{"formula": "CuMo2Nb", "sg": "P4/mmm", "xc": "r²SCAN", "mass density [g/cm^3]": 9.517, "avg. NN distance rNN [Å]": 2.687, "a-axis lattice constant [Å]": 3.799, "c [Å]": 4.211, "mean distance d_avg of the 12 nearest atoms from the Mo site [Å]": 2.786}
{"formula": "BaMg2O3", "sg": "Immm", "case": "at 12 GPa", "xc": "r²SCAN", "min. optical phonon freq. at Γ (imag. as negative) [cm^-1]": 137.7, "mean electronic dielectric constant ε∞": 3.569, "direction-averaged n(0)": 1.889}